DFT results

Compound & Case & Theory & Remark & Fermi energy E_F above the valence-band maximum (VBM) [eV] & Optical band gap widening [eV] & Electron conductivity effective mass [m0] & Bare plasma energy [eV] \\
\hline
InGaZnO4:Hf (R3m) at a doping concentration of 4.9×10²⁰ cm⁻³ (4% of Zn replaced) & crystal with Ga and Zn in separate layers, periodic array of neutral dopants, at the undoped r2SCAN lattice, no spin-orbit coupling & DFT (r2SCAN) & the same calculation in HSE06 missed its lab check & 2.863 & 1.121 & 0.413 & 1.81 \\
hexagonal InN (P63mc) with Te substituting for 6.25% of the N atoms (2.0×10²¹ cm⁻³) & periodic array of neutral dopants, at the undoped r2SCAN lattice, no spin-orbit coupling & DFT (r2SCAN) & the same calculation in HSE06 missed its lab check & 1.811 & 2.010 & 0.590 & 2.16 \\